DFT results

At the DD-RSH-CAM level, Pt substituting for Si (Pt_Si) in alpha-Si3N4 (P31c) (Wyckoff position 6c, coordinated by 4 N at an average distance of 1.74 Å) shows a ZPL for capture of a valence-band hole (initial charge state -2) of 4.24 eV, a Franck-Condon shift d_FC for capture of a hole by a center of charge -2 of 0.86 eV, a mean phonon energy ħω for hole capture at q = -2 of 80 meV, a Huang–Rhys factor S (lower bound, hole capture, q = -2) of 10.8, a classical barrier ΔE_b for non-radiative hole capture in the -2 charge state of 3.31 eV and a free-to-bound emission peak (radiative hole capture, initial q = -2) of 3.38 eV.
At the ωB97X-D3(BJ) level, an intermediate in the gas-phase formation of HfHF3 and AlH2F from HfF4 and AlH3 via ligand exchange (singlet spin state, old bonds retained alongside the new) shows a d(Al–F) for the bond formed by the reaction of 1.84 Å and a Mayer bond order for the aluminum–fluorine bond established in the course of the reaction of 0.54.
At the HSE06 on r2SCAN geometries level, an In atom (bonded to 5 O; 3.34 Å from the defect) at interstitial H (charge -1; as a hydroxyl; nearest metals In at 2.7 Å, In at 2.7 Å, Ga at 2.9 Å, In at 3.0 Å and In at 3.0 Å) in amorphous In-Ga oxide (In:Ga = 1:1) (remark: such values missed their lab check, which had only other elements; a learned potential made the glass; metals trap two of the electrons, and in HSE06 such forms are almost never as stable as charge +1) shows a ¹¹⁵In nuclear quadrupole coupling constant (C_Q) of 145 MHz.
According to HSE06 on r2SCAN geometries, a single Mg interstitial in densified amorphous SiO2 (q = 0, ensemble mean over amorphous models, lowest-energy site in each) (remark: not checked against measurements; the glass is a bond-switching model) has an incorporation energy relative to an isolated Mg atom of -0.94 eV.
According to r2SCAN ΔSCF, an O atom (neighbours Zn at 1.95 Å (which has 4 O), Zn at 2.01 Å (4 O), Zn at 2.01 Å (3 O), In at 2.08 Å (5 O); 2.77 Å from the defect) at an O vacancy (charge 0; the missing O was bonded to 1 In and 3 Zn; nearest metals Zn at 1.6 Å, Zn at 1.8 Å, In at 1.9 Å, Zn at 3.1 Å and Zn at 3.2 Å) in amorphous In-Zn oxide (In:Zn = 1:3) (remark: not checked against measurements; a learned potential made the glass; it may ionize in a larger cell) has an O 1s XPS binding energy shift vs. the mean over O atoms in the defect-free film of 0.04 eV.
At the ωB97M-V/SMD//B3LYP-D4 level, the acid hydrolysis reaction [B(OH)F2–F]⁻(aq) + H3O⁺(aq) (B–F cleavage) (3 additional explicit water molecules, 1 M etchant, dissociative pathway) (remark: this method missed its lab check) shows a ΔG_RC relative to isolated reactants (T = 25 °C) of 10.9 kJ/mol, a Gibbs energy of the first transition state relative to the separated reactants (B-F breaks and H transfer, 25 °C) of 71.4 kJ/mol, a ΔG of INT relative to isolated reactants at 25 °C (bond broken, vacated site empty) of 69.4 kJ/mol and a relative free energy of the product complex (PC) at 25 °C, with the sum of the isolated reactants set to zero of 32.5 kJ/mol.
According to transition-state theory on ωB97M-V//r2SCAN+rVV10, the reaction Ru(dmpd)2 → Ru(dmpd)* + dmpd* (Ru(dmpd)2 = bis(2,4-dimethylpentadienyl)ruthenium) on amorphous HfO2 with 6.7 OH per nm² (1.19 nm² cell, gas at 10 Pa) (remark: r2SCAN+rVV10 missed its lab check on sticking probabilities; a lower path may exist; crowded by its periodic images; one patch of a glass that a learned potential made; other bonds change too; the product can fall back, so it assumes a further step that takes 1 s; the saddle may be that of another motion; with estimated vibrations) has a log10 of the net turnover frequency in s⁻¹ at 150 °C, neglecting competing reactions of -31.3, a log10 of the net turnover frequency in s⁻¹ at 250 °C, neglecting competing reactions of -25.5, a log10 of the net turnover frequency in s⁻¹ at 350 °C, neglecting competing reactions of -22.9 and a log10 of the net turnover frequency in s⁻¹ at 450 °C, neglecting competing reactions of -21.8.
According to transition-state theory on optB88-vdW//r2SCAN+rVV10, the reaction Mo(MeCp)(CO)2(NO) → Mo(MeCp)(CO)(NO)* + CO (Mo(MeCp)(CO)2(NO) = dicarbonyl(methylcyclopentadienyl)(nitrosyl)molybdenum) on amorphous SiO2 surface bearing 4.1 OH groups per nm² (at a gas pressure of 10 Pa, in a 1.45 nm² simulation cell) (remark: r2SCAN+rVV10 missed its lab check on sticking probabilities; a lower path may exist; one patch of a glass that a learned potential made; the slab has a lower form; with estimated vibrations) has a log10 of the net turnover frequency in s⁻¹ at 150 °C, neglecting competing reactions of -11.1, a log10 of the net turnover frequency in s⁻¹ at 250 °C, neglecting competing reactions of -8.9, a log10 of the net turnover frequency in s⁻¹ at 350 °C, neglecting competing reactions of -7.7 and a log10 of the net turnover frequency in s⁻¹ at 450 °C, neglecting competing reactions of -6.9.